First-principles data

YF₃(111)–Ce(111) interface by r2SCAN+rVV10 -> spacing 1.81 Å
Si(110) contacted by TiZn₃ by r2SCAN meta-GGA -> interface energy 0.37 J/m²
HfO₂(011) (Pbca) covered by hexagonal NiAs(101̄0) by r2SCAN+rVV10 (remark: this method failed a lab check: work of separation) -> work of separation 0.74 J/m²
InP(110) contacted by TiGe₂ by r2SCAN with HSE06 band edges (remark: this method failed a lab check: a barrier's change between two contacts on one III–V crystal; this method failed a lab check: a barrier's change between two nitrides or other such compounds on Si or Ge) -> electron barrier 0.19 eV, hole barrier 1.14 eV